DFT results

* Sc2Zn3O6 in R3m, neutral Zn vacancy (site 3 of 3), 44-atom cell: r²SCAN average outward displacement of the defect's nearest neighbors 0.203 Å, largest atomic shift in the host crystal 0.221 Å
* tetragonal CrAg8 in I4/mmm, neutral V_Ag (next to 11 Ag and 1 Cr), cell size N_atoms = 27: r²SCAN average outward displacement of the defect's nearest neighbors -0.030 Å, largest atomic shift in the host crystal 0.038 Å
* orthorhombic Y5Ni2As in Fmmm, neutral V_Y (3-fold site), cell size N_atoms = 32: r²SCAN average outward displacement of the defect's nearest neighbors 0.118 Å, largest atomic shift in the host crystal 1.084 Å
* Ag2GaGeTe4 in I-4, neutral Ge-on-Ag antisite (site 1 of 2), 32-atom cell: r²SCAN average outward displacement of the defect's nearest neighbors 0.061 Å, largest atomic shift in the host crystal 0.182 Å
* tetragonal GaAl5P6 in P-4m2, neutral V_P (site 2 of 3), cell size N_atoms = 48: r²SCAN average outward displacement of the defect's nearest neighbors -0.166 Å, largest atomic shift in the host crystal 0.183 Å
* Al7As6Sb in R3m, neutral As vacancy (site 6 of 6), 42-atom cell: r²SCAN average outward displacement of the defect's nearest neighbors -0.448 Å, largest atomic shift in the host crystal 1.252 Å
* rhombohedral TiW in R3, neutral V_Ti (12-fold site), cell size N_atoms = 32: r²SCAN average outward displacement of the defect's nearest neighbors -0.040 Å, largest atomic shift in the host crystal 0.306 Å
* orthorhombic Sr2Pd3AsP2 in Immm, neutral Sr_Pd (site 1 of 4), cell size N_atoms = 32: r²SCAN average outward displacement of the defect's nearest neighbors 0.278 Å, largest atomic shift in the host crystal 0.279 Å
* cubic WPdNi4 in F-43m, neutral V_W, cell size N_atoms = 24: r²SCAN average outward displacement of the defect's nearest neighbors 0.024 Å, largest atomic shift in the host crystal 0.030 Å
* cubic CuCoCr4S8 in F-43m, neutral V_S (next to 1 Co and 3 Cr), cell size N_atoms = 28: r²SCAN average outward displacement of the defect's nearest neighbors 0.280 Å, largest atomic shift in the host crystal 0.645 Å
* hexagonal Na2NbVS4 in P-6m2, neutral S_Na, cell size N_atoms = 32: r²SCAN (remark: doubtful) average outward displacement of the defect's nearest neighbors 0.105 Å, largest atomic shift in the host crystal 0.413 Å
* tetragonal Fr3LuF6 in I4/m, neutral V_Fr (8-fold site), cell size N_atoms = 30: r²SCAN average outward displacement of the defect's nearest neighbors 0.216 Å, largest atomic shift in the host crystal 0.430 Å
* tetragonal Tl5Se2I in I4/mcm, neutral V_Se, cell size N_atoms = 32: r²SCAN average outward displacement of the defect's nearest neighbors -0.027 Å, largest atomic shift in the host crystal 0.142 Å
* tetragonal ordered Ba0.75Sr0.25Mg in P4/mmm, neutral V_Mg (14-fold site), cell size N_atoms = 32: r²SCAN average outward displacement of the defect's nearest neighbors 0.021 Å, largest atomic shift in the host crystal 0.210 Å
* orthorhombic LaZnAl in Imm2, neutral V_La (site 1 of 2), cell size N_atoms = 24: r²SCAN average outward displacement of the defect's nearest neighbors -0.044 Å, largest atomic shift in the host crystal 0.169 Å
* orthorhombic YMn4Si2 in Cmmm, neutral Si_Mn (6-fold site), cell size N_atoms = 28: r²SCAN (remark: doubtful: the cells may be in different spin or electronic states, so their differences needn't come from the stated change) average outward displacement of the defect's nearest neighbors 0.069 Å, largest atomic shift in the host crystal 0.126 Å
* orthorhombic ordered In0.5Ga0.5P0.25Sb0.75 in Amm2, neutral P_Ga (next to 4 Sb), cell size N_atoms = 32: r²SCAN average outward displacement of the defect's nearest neighbors 0.004 Å, largest atomic shift in the host crystal 0.131 Å
* tetragonal LaPdNiSb2 in P4/nmm, neutral V_Ni, cell size N_atoms = 30: r²SCAN average outward displacement of the defect's nearest neighbors -0.017 Å, largest atomic shift in the host crystal 0.051 Å
* tetragonal Mg2Pt9Ga in P4/mmm, neutral V_Pt (site 1 of 4), cell size N_atoms = 24: r²SCAN average outward displacement of the defect's nearest neighbors -0.053 Å, largest atomic shift in the host crystal 0.086 Å
* rhombohedral Sc4Pt3Ga in R-3m, neutral V_Sc (8-fold site), cell size N_atoms = 32: r²SCAN average outward displacement of the defect's nearest neighbors -0.239 Å, largest atomic shift in the host crystal 0.771 Å
* orthorhombic YSc2AlN4 in Cmmm, neutral V_N (next to 1 Al, 4 Sc and 1 Y), cell size N_atoms = 32: r²SCAN average outward displacement of the defect's nearest neighbors 0.076 Å, largest atomic shift in the host crystal 0.154 Å
* tetragonal MnIr3 in I4/mmm, neutral V_Ir (site 1 of 2), cell size N_atoms = 32: r²SCAN average outward displacement of the defect's nearest neighbors -0.016 Å, largest atomic shift in the host crystal 0.090 Å
* tetragonal V3Sn in P4/mmm, neutral vanadium antisite on the Sn site, cell size N_atoms = 32: r²SCAN average outward displacement of the defect's nearest neighbors -0.056 Å, largest atomic shift in the host crystal 0.123 Å
* orthorhombic Sr2Zn4Ga3Ge in C222, neutral V_Zn (site 2 of 3), cell size N_atoms = 30: r²SCAN average outward displacement of the defect's nearest neighbors -0.057 Å, largest atomic shift in the host crystal 0.162 Å
* Sc2Pd5Au5 in C2/m, neutral Au vacancy (next to 2 Au, 8 Pd and 2 Sc), 36-atom cell: r²SCAN average outward displacement of the defect's nearest neighbors -0.063 Å, largest atomic shift in the host crystal 0.261 Å
* orthorhombic PtAl3 in Cmcm, neutral V_Al (3-fold site), cell size N_atoms = 32: r²SCAN (remark: doubtful: a label or description may not fit the structure that was computed) average outward displacement of the defect's nearest neighbors 0.112 Å
* monoclinic In5GaSb6 in P2, neutral V_Sb (next to 1 Ga and 3 In), cell size N_atoms = 24: r²SCAN average outward displacement of the defect's nearest neighbors -0.239 Å, largest atomic shift in the host crystal 0.917 Å
* Ca2Pd3Sn2 in R3m, neutral Sn vacancy (11-fold site), 28-atom cell: GGA-PBEsol average outward displacement of the defect's nearest neighbors 0.017 Å, largest atomic shift in the host crystal 0.293 Å
* monoclinic Ti2Se3 in P21/m, neutral V_Ti (site 2 of 2), cell size N_atoms = 30: r²SCAN average outward displacement of the defect's nearest neighbors -0.009 Å, largest atomic shift in the host crystal 0.093 Å
* tetragonal LiCaAs in P4/nmm, neutral As_Li, cell size N_atoms = 24: GGA-PBEsol average outward displacement of the defect's nearest neighbors 0.046 Å, largest atomic shift in the host crystal 0.274 Å
* Pd7Au6Sn3 in P4/mmm, neutral Au-on-Sn antisite (next to 4 Au and 8 Pd), 32-atom cell: r²SCAN average outward displacement of the defect's nearest neighbors -0.012 Å, largest atomic shift in the host crystal 0.088 Å
* triclinic Ti2Pd5 in P-1, neutral V_Ti, cell size N_atoms = 28: r²SCAN average outward displacement of the defect's nearest neighbors -0.027 Å, largest atomic shift in the host crystal 0.142 Å